{"compound": "gaseous SiF2Br", "system": "name: bromodifluorosilyl radical", "method": "binary-encounter-Bethe (BEB) theory on Hartree-Fock orbitals with an ωB97M-V threshold", "remark": "not checked against measurements", "electron-impact ionization rate coefficient (Maxwellian electrons, kT = 2 eV) [m³/s]": 1.5e-16, "electron-impact ionization rate coefficient (Maxwellian electrons, kT = 3 eV) [m³/s]": 1.3e-15, "electron-impact ionization rate coefficient (Maxwellian electrons, kT = 5 eV) [m³/s]": 9.1e-15, "electron-impact ionization rate coefficient (Maxwellian electrons, kT = 10 eV) [m³/s]": 5e-14}
{"compound": "gas-phase reaction MoO2Br2 + B(OH)(OSiH3)2 → MoO2(OB(OSiH3)2)Br + HBr", "system": "second reactant: a molecular model of boron's hydroxyl; surface modeled: silica", "method": "ωB97X-D3(BJ)", "reaction entropy at 298 K and 1 bar [J/(mol K)]": -24.2, "zero-point contribution to the reaction enthalpy [kJ/mol]": -13.2}
{"compound": "SiH3SiH2 adsorbed on Rh(111) with an Si precoverage of 9.9 nm⁻²", "system": "1.01 nm² cell", "method": "rev-vdW-DF2", "remark": "this method missed its lab check on clean surfaces", "formation energy (against SiH4(g) and H2(g)) [eV]": -0.89}
{"compound": "a 6-atom Ru cluster on bare monoclinic HfO2(-111)", "system": "lowest form found, unreacted with the surface", "method": "r2SCAN+rVV10", "remark": "this method missed its lab check; rests on an intact structure that is metastable against reacting with the surface; the program warned about an electronic state", "binding energy per atom against isolated adatoms (positive if bound) [eV]": 1.84, "energy to detach one atom as an isolated adatom [eV]": 2.34}
{"compound": "HF on the silicon-terminated IrSi(011) surface, Miller index referred to axes b < a < c", "method": "rev-vdW-DF2", "F-H bond length within the adsorbate [Å]": 0.95}
{"compound": "F at a Σ = 19 (116)[1-10] symmetric tilt GB in body-centred cubic Mo", "system": "most stable interstitial site, one solute atom per 0.61 nm²", "method": "r²SCAN", "remark": "this method missed its lab check", "segregation energy from a substitutional site in bulk Mo (negative if bound) [eV]": -3.15}
{"compound": "β-Si3N4", "system": "Os incorporated on the Si sublattice (OsSi), net spin 0 μB at charge 0 and 1 μB at charge -1", "method": "HISS", "remark": "such barriers missed their lab check, and real ones can be far lower", "Marcus capture barrier (electron capture at charge 0) [eV]": 1.00}
{"compound": "electron-impact ion-pair formation from gas-phase RuF2Cl giving RuF2⁺ and Cl⁻", "method": "PBE0-D3(BJ)//ωB97X-D3(BJ)", "remark": "not checked against measurements", "thermochemical threshold energy at 0 K [eV]": 9.31}
{"compound": "attack of HCl(aq) that breaks the Si–N bond of Si(NHSiH3)3-NH2 (a cluster representing silicon nitride)", "system": "3 further explicit waters, etchant at 1 mol/L, its parts already together, associative path", "method": "ωB97M-V/C-PCM//B3LYP-D4", "remark": "this method missed its lab check; ωB97M-V's Si-N barriers are far below those from measured etch rates", "Gibbs energy barrier at 25 °C (largest rise from the reactants or any minimum reached first) [kJ/mol]": 64.8, "log10 of the Eyring rate per bond in s⁻¹ (25 °C, 1 mol/L of preassociated etchant)": 1.4}
{"compound": "otherwise clean Si(001)-2×1, with its top layer of Ge", "system": "reaction SnH2* → Sn* + H2(g) (elimination from an adsorbed fragment; the group's H leaves with one of its own H atoms) bridging neighbouring atoms of two dimers in one row (Ge and Ge), 2.36 nm² cell", "method": "rev-vdW-DF2//r2SCAN+rVV10", "remark": "not checked against measurements; the surface rearranged as it relaxed", "activation barrier (from the start of the path) [eV]": 0.79, "reverse barrier (from the adsorbed products) [eV]": 1.10}
{"compound": "α-cristobalite SiO2(101) with 4.9 Q³ silanols/nm²", "system": "C atom (in C12H15HfS; bonded to H, 2 C and Hf; one of 8 alike) of the adsorbed product of the step O-Hf(MeCp)2(OMe)* + H2S → O-Hf(MeCp)2(SH)* + MeOH (earlier: Hf(MeCp)2Me(OMe) binds at O-H and loses Me as CH4), coverage 0.61 per nm²", "method": "r2SCAN ΔSCF on r2SCAN+rVV10 geometries", "remark": "not checked against measurements; the product may have lower forms", "core-level C 1s binding-energy shift (relative to C bonded to H, 2 C and Hf in gaseous Hf(MeCp)2Me(OMe), 1.42, 1.42 and 2.50 Å from its heavy neighbours) [eV]": 0.44, "initial-state part of the C 1s shift (relative to C bonded to H, 2 C and Hf in gaseous Hf(MeCp)2Me(OMe), 1.42, 1.42 and 2.50 Å from its heavy neighbours) [eV]": 1.01, "final-state (screening) part of the C 1s shift (relative to C bonded to H, 2 C and Hf in gaseous Hf(MeCp)2Me(OMe), 1.42, 1.42 and 2.50 Å from its heavy neighbours) [eV]": -0.57}
{"compound": "interstitial Cl in amorphous InGaZnO4 (cooled at 3 K/ps)", "system": "at a site where it rests at charge -1 as a chloride ion, with Cl bonded to In at 2.64 Å, Ga at 2.65 Å, Fermi level at the conduction band minimum, against ½Cl2", "method": "DD-PBE0", "remark": "a learned potential made the glass; not checked against measurements; one site in one model", "formation energy (charge -1) [eV]": -1.37}
{"compound": "an isolated pair of neutral Zn and Zr atoms", "system": "lowest electronic state found", "method": "scalar-relativistic r2SCAN", "highest occupied orbital energy (2.2 Å apart) [eV]": -3.71, "highest occupied orbital energy (2.4 Å apart) [eV]": -3.66, "highest occupied orbital energy (2.6 Å apart) [eV]": -3.61}
{"compound": "Sn substituting for one Si atom at a depth of 1.5 Å in Si-terminated CoSi2(111)", "method": "RPBE on rescaled rev-vdW-DF2 geometries", "remark": "the same calculation in rev-vdW-DF2 missed its lab check on pure metals; the thin clean slab is slightly more stable with its upper planes slid; metastable, as the impurity lies lower away from the site", "substitution energy (Sn taken from solid α-Sn, Si returned to solid Si) [eV]": 1.90, "segregation energy (from the like site 6.1 Å deep, negative if this site is favored) [eV]": 0.10}
{"compound": "hexagonal MoP", "space_group": "P-6m2", "method": "PBEsol on rescaled r2SCAN geometries", "bulk density of states at the Fermi level [states/(eV atom)]": 0.384}
{"compound": "Si:Hf0.5Zr0.5O2 in the antipolar Pbca phase, 6.25 cation% Si", "system": "clamped to the polar phase's (111) plane at +2% biaxial strain, in its own lowest orientation, one quasi-random Hf15Zr15Si2O64 cell", "method": "DFT-LDA", "remark": "not checked against measurements", "energy relative to the monoclinic film [meV per formula unit]": 39.3}
{"compound": "HfZrO4", "space_group": "Pc", "system": "vacancy of O next to a vacancy of Zr, polar orthorhombic phase, Hf and Zr in alternate (001) planes, charge -1, spin 1/2, on the O site with 1 Hf and 2 Zr at a mean 2.11 Å, about C1 symmetry, nucleus: O with 2 Hf at 2.09 Å, 1 O at 2.21 Å and 1 Zr at 2.73 Å, with the most spin", "method": "HSE", "remark": "this charge is never the stable one", "net p spin on the atom (in its PAW sphere) [electrons]": 0.586}
{"compound": "orthorhombic RhSi", "space_group": "Pnma", "system": "(201) slab, outer planes as cut: RhSi/RhSi/Rh/Si at depths of 0.0/1.0/1.3/1.6 Å, axes: 5.6 × 3.1 × 6.4 Å", "method": "r2SCAN+rVV10//rev-vdW-DF2", "remark": "not checked against measurements", "surface energy [J/m2]": 2.70}
{"compound": "bcc tungsten with its (100) face coated by a thin layer of melt-quenched WO3", "system": "layer of 45 atoms per nm², mean of 2 samples, 161 Å² surface cell", "method": "r²SCAN", "remark": "not checked against measurements; a learned potential made the layer; the bare face reconstructs in this cell; a lower electronic state was found but not used", "fraction of reflected electrons that keep their in-plane wavevector": 0.44, "fraction of electrons reflected into another band": 0.40}
{"compound": "B2 RuAl", "space_group": "Pm-3m", "system": "vanadium (V, which isn't a vacancy) on Ru's site", "method": "r²SCAN", "remark": "not checked against measurements", "isotropic principal value of the elastic dipole (positive if it expands the crystal) [eV]": 3.1}
{"compound": "amorphous indium-zinc oxide (1:3 In:Zn)", "system": "O atom (bonded to 2 In and 2 Zn; to 3 In and 1 Zn without the defect; 2.17 Å from the defect) at an O vacancy holding one H (charge -1; as H on metal; the missing O was bonded to 3 In and 1 Zn; nearest metals In at 1.7 Å, Zn at 2.0 Å, Zn at 2.2 Å, Zn at 2.7 Å and Zn at 3.0 Å)", "method": "LAK on r2SCAN geometries", "remark": "such values missed their lab check; a learned potential made the glass; it may ionize in a larger cell; metals trap two of the electrons, and in HSE06 such forms are almost never as stable as charge +1", "quadrupole coupling C_Q of ¹⁷O [MHz]": 3.77}
{"compound": "the aqueous cleavage of the Si-Si bond of SiH2(OH)-Si(OH)3 (a cluster model of silicon) by OH⁻", "system": "3 further explicit waters, etchant at 1 mol/L, associative path", "method": "PBE0-D3(BJ)/SMD//B3LYP-D4", "remark": "this method missed its lab check", "Gibbs energy of the product complex relative to the separated reactants (25 °C) [kJ/mol]": -132.7}
{"compound": "Ru(0001) (clean surface)", "system": "O atom (in C5H7O2; bonded to C, and to Ru of the surface; O-C 1.25 Å, O-surface Ru 2.13 Å) of the adsorbed product of the step Cu(acac)2 → Cu(acac)* + acac*, coverage 0.99 per nm²", "method": "r2SCAN ΔSCF on r2SCAN+rVV10 geometries", "remark": "not checked against measurements; the product may have lower forms", "core-level O 1s binding-energy shift (relative to O bonded to 2 H in gaseous H2O, after adding the adsorbate-free surface's work function) [eV]": -3.55, "initial-state part of the O 1s shift (relative to O bonded to 2 H in gaseous H2O, after adding the adsorbate-free surface's work function) [eV]": 1.74, "final-state (screening) part of the O 1s shift (relative to O bonded to 2 H in gaseous H2O, after adding the adsorbate-free surface's work function) [eV]": -5.29}
{"compound": "gas-phase dissociative ionization e⁻ + BMe(AsH3) → BMe + AsH3⁺ + 2 e⁻", "method": "PBE0-D3(BJ)//ωB97X-D3(BJ)", "remark": "not checked against measurements; a ground state's spin is unsure", "thermochemical threshold energy at 0 K [eV]": 9.87}
{"compound": "single Cr atom on freestanding graphene with a four-atom vacancy (one C atom and its three neighbours missing)", "method": "HSE06+rVV10 on r2SCAN+rVV10 geometries", "remark": "the same calculation in r2SCAN+rVV10 missed its lab check", "binding energy (at its deepest site, against the free atom, positive if bound) [eV]": 3.08, "energy relative to an adatom on the pristine sheet (at its deepest site) [eV]": -2.82}
{"compound": "calcium and tantalum co-doped GaN, hexagonal BN-like polymorph with planarity enforced, 25% and 12.5% of cation sites respectively", "system": "stress-free, one quasi-random Ga30Ca12Ta6N48 cell", "method": "HSE06 on r2SCAN+rVV10 geometries", "remark": "not checked against measurements", "highest filled level relative to the wurtzite phase's (aligned at the anions) [eV]": -0.14, "lowest empty level relative to the wurtzite phase's (aligned at the anions) [eV]": -0.10}
{"compound": "cubic Ir", "space_group": "Fm-3m", "system": "vacancy-mediated Mo diffusion, on Ir's site, paired with a vacancy of Ir", "method": "RPBE on r2SCAN geometries", "remark": "not checked against measurements; a lower, disordered structure isn't counted", "migration barrier (in all three dimensions) [eV]": 2.68, "top of the highest hop in which the guest moves (above the lowest guest-vacancy pair) [eV]": 2.68, "solute-vacancy binding energy (positive if they attract) [eV]": -0.08}
{"compound": "Sc–La pair (neutral atoms, isolated)", "system": "lowest electronic state found, relative to the separate atoms", "method": "scalar-relativistic LDA", "remark": "not checked against measurements", "interaction energy (2.2 Å apart) [eV]": -2.559, "interaction energy (2.4 Å apart) [eV]": -2.775}
{"compound": "C2H6* → 2 CH3* on Al/Ir-terminated IrAl(110)", "method": "harmonic transition-state theory on RPBE//rev-vdW-DF2", "remark": "the reactant is unbound in this method, so this means little", "log10 of the forward rate constant in s⁻¹ (200 °C)": -21.9, "log10 of the forward rate constant in s⁻¹ (300 °C)": -16.2, "log10 of the forward rate constant in s⁻¹ (400 °C)": -12.1}
{"compound": "W–Hg pair (neutral atoms, isolated)", "system": "lowest electronic state found, head-on collision, by centre-of-mass energy", "method": "scalar-relativistic MP2", "remark": "not checked against measurements; lacks spin-orbit coupling, which matters here; less sure, as one determinant describes the pair poorly", "distance of closest approach (at 10 eV) [Å]": 1.830}
{"compound": "rhombohedral AlLaO3", "space_group": "R-3c", "system": "N incorporated on the O sublattice (NO), in its lowest form at each charge", "method": "DD-r2SCAN", "remark": "rough, as the host's stress is far from linear; not checked against measurements", "pressure coefficient of the transition level's height above the valence band (0/-1) [meV/GPa]": 3, "pressure coefficient of the transition level's depth below the conduction band (0/-1) [meV/GPa]": -11}
{"compound": "gaseous MoCl2I", "system": "name: dichloroiodomolybdenum", "method": "PBE0-D3(BJ)//ωB97X-D3(BJ)", "remark": "not checked against measurements", "vertical ionization energy [eV]": 8.79, "adiabatic ionization energy [eV]": 8.67, "adiabatic electron affinity [eV]": 2.58}